First-principles data

LaRu2Si2N (space group I4/mmm), (100) surface, 10.2 Å film by r2SCAN+SOC → specific surface energy 2.1 J/m2
Mg₂Rh (space group P6̄2m, hexagonal) by rev-vdW-DF2 → DOS within ~0.2 eV of EF 0.350 states/eV per atom
Y₃Ga₂Sn₂ (space group C2/m, monoclinic) by r2SCAN → calculated energy gap 0.0 eV
BaAgPdZn₂ (space group F222, orthorhombic) by r2SCAN+SOC (remark: doubtful: it includes the strain energy of another functional's geometry) → E_mix (ref. BaAg₂Zn₂ and BaPd₂Zn₂, both I4/mmm) 16.55 meV per atom
Cd2Si2P3As (space group C2), Sn substituting for Si, 25% Sn by HSE06 → unit-cell edge length a 12.29 Å, lattice constant b 5.790 Å, unit-cell edge length c 5.827 Å, mean dopant–neighbour distance over the 4 closest atoms 2.511 Å, change in average atomic volume 4.695 %
CuSiAsS(112̄0) surface (space group R3m, rhombohedral), 5.6 Å thick film by HISS (remark: doubtful: it includes the strain energy of another functional's geometry) → specific surface energy 0.8 J/m2
NiBF₅ (space group C2/c, monoclinic) by PBEsol (remark: not the ground state) → maximum local spin moment 1.692 μ_B
Cr₄AuGaC₂ (space group P6̄m2, hexagonal), neutral Ga antisite on the Cr site (Ga_{Cr}) (site 1 of 2), pure-element reservoirs, 32-atom supercell by GAM (remark: doubtful: it includes the strain energy of another functional's geometry) → defect formation energy 1.4 eV